| Compound | Symmetry | Method | Total magnetic moment per atom [μ_B/atom] |
|---|---|---|---|
| hexagonal La5Si3 | P6_3/mcm | DFT (r2SCAN) | 0.30 |
| orthorhombic AlRbF4 | Pmmn | DFT (r2SCAN) | 0.00 |
| orthorhombic ZnBaF4 | Cmc2_1 | r2SCAN+rVV10 | 0.00 |
| tetragonal ZrGaSe | P4/nmm | r2SCAN+rVV10 | 0.00 |